DFT results

r2SCAN meta-GGA predicts that Ag2HgSiSeS3 (space group Cm) has a calculated minimum direct band gap of 0.87 eV and a bandgap calculated with spin–orbit coupling (SOC) of 0.68 eV.